Calculated properties

## Br4ClCs8H3 in R-3m, no. 166
r²SCAN+rVV10 results
average QTAIM atomic volume of Cs: 41.9 Å^3
average QTAIM atomic volume of H: 23.9 Å^3
average QTAIM atomic volume of Br: 47.5 Å^3
average QTAIM atomic volume of Cl: 37.6 Å^3

## Co10LaZr in Pmmm, no. 47
r²SCAN results
average QTAIM atomic volume of La: 19.7 Å^3
average QTAIM atomic volume of Zr: 13.9 Å^3
average QTAIM atomic volume of Co: 13.2 Å^3

## Au4In3Sb3 in P3m1, no. 156
r²SCAN results
average QTAIM atomic volume of Au: 24.5 Å^3
average QTAIM atomic volume of In: 21.5 Å^3
average QTAIM atomic volume of Sb: 26.5 Å^3

## Ag2Al7CaSr2 in R-3m, no. 166
r²SCAN results
average QTAIM atomic volume of Sr: 19.1 Å^3
average QTAIM atomic volume of Ca: 15.1 Å^3
average QTAIM atomic volume of Ag: 26.5 Å^3
average QTAIM atomic volume of Al: 21.4 Å^3

## AlMoV6 in Amm2, no. 38
r²SCAN results
average QTAIM atomic volume of V: 12.7 Å^3
average QTAIM atomic volume of Mo: 19.4 Å^3
average QTAIM atomic volume of Al: 14.1 Å^3

## MgSc5 in P4/mmm, no. 123
r²SCAN results
average QTAIM atomic volume of Sc: 22.5 Å^3
average QTAIM atomic volume of Mg: 28.1 Å^3

## FeKO2 in Pbca, no. 61
r²SCAN+U results
average QTAIM atomic volume of K: 19.1 Å^3
average QTAIM atomic volume of Fe: 9.8 Å^3
average QTAIM atomic volume of O: 16.8 Å^3

## HfZnZr in I4mm, no. 107
r²SCAN results
average QTAIM atomic volume of Hf: 19.9 Å^3
average QTAIM atomic volume of Zr: 18.0 Å^3
average QTAIM atomic volume of Zn: 20.9 Å^3